Within diffusion Monte Carlo on cohesion (with LDA's fixed nodes), tetragonal Sr$_5$B$_4$TeO$_{14}$ (P4/mnc) is found to have an E$_{coh}$ (DMC) of 5.87 eV per atom. hexagonal terbium rhodium boride Tb$_2$Rh$_9$B$_6$ (P6/mmm) was studied in r²SCAN, where its modulus of rigidity equals 109 GPa and its E equals 281 GPa. Within HSE, triclinic barium gallium oxide Ba$_3$Ga$_4$O$_9$ (P-1) is found to have a theoretical minimum direct band gap of 4.74 eV. Fe4Pt5 (I4/mmm) was studied in r²SCAN, where its V/N equals 14.2 Å3/atom. Within PBEsol+DMFT at 600 K with a fixed double counting, paramagnetic, Fe2VSi (Fm-3m) is found to have a paramagnetic DMFT band gap of 0.0 eV, a DMFT mass enhancement of 1.86, a coefficient of the T-linear electronic heat capacity per formula unit in DMFT of 24.0 mJ/(mol K²), a largest DMFT instantaneous local moment m$_{inst}$ along the spin quantisation axis of 1.76 μB and a local magnetic moment at long times in dynamical mean-field theory of 0.59 μB. Within r²SCAN, monoclinic manganese aluminum silicide Mn$_3$Al$_4$Si$_2$ (C2) is found to have an incompressibility of 91 GPa. Within r2SCAN+rVV10, cubic BaPo (Fm-3m) is found to have a modulus of rigidity of 17 GPa and an E of 43 GPa. Within r2SCAN+rVV10, an orthorhombic Cu$_4$Te$_3$S(111) slab (Pmn2$_1$) is found to have an E$_{surf}$ of 0.50 J/m^2.